r2SCAN gives InAg2Mg in Fm-3m, no. 225 a mean atomic volume of 19 Å³ per atom.
rVV10 predicts that Tl2O2ClBr in Pmm2 has a mean atomic volume of 23 Å³ per atom.
PBEsol predicts that Sn2InAu in P4mm, no. 99 has a mean atomic volume of 23 Å³ per atom.
PBEsol gives InZnNO in Pmc21, no. 26 a mean atomic volume of 14 Å³ per atom.
r2SCAN predicts that Ag5Pt in P2/m, no. 10 has a mean atomic volume of 17 Å³ per atom.
revPBE0 gives MnScNaCl6 in P312, no. 149 a mean atomic volume of 27 Å³ per atom.
HSE06 predicts that In3Al5Cu2Ag2 in Fmm2, no. 42 has a mean atomic volume of 19 Å³ per atom.
SevenNet-0 (machine-learned potential) gives Ni2RuGe3 in P4/mmm, no. 123 a mean atomic volume of 14 Å³ per atom.
MACE-MPA-0 (machine-learned potential) predicts that Cd3Ca in Pm-3m, no. 221 has a mean atomic volume of 25 Å³ per atom.
MACE-MPA-0 (machine-learned potential) gives SnZnAu2La in F222, no. 22 a mean atomic volume of 23 Å³ per atom.
r2SCAN predicts that ZnN2 in P6/mmm has a mean atomic volume of 14 Å³ per atom.
PBEsol gives GaAg3Ba in I4mm, no. 107 a mean atomic volume of 23 Å³ per atom.